First-principles data

According to r²SCAN+rVV10 with HSE06 band edges, antimonene monolayer in contact with As(01-12) (remark: this method failed a lab check: a barrier's change between two contacts, against spectra) has a φBn of 0.792 eV and a φBp of 0.677 eV.

At the r²SCAN+rVV10 with HSE06 band edges level, Pt(111) on ZnAl2O4(001) (spinel structure) shows a φBn of 3.24 eV.

At the r²SCAN with HSE06 band edges level, MoNi3/GaP(001) (remark: this method failed its lab check) shows a φBn of 1.36 eV and a φBp of 0.87 eV.

At the r²SCAN+rVV10 with HSE06 band edges level, ScPd3(100) [Pm-3m] on CaSe(100) [Fm-3m] (remark: this method failed a lab check: a barrier's change between two metals on one substrate) shows a φBn of 1.08 eV and a φBp of 1.76 eV.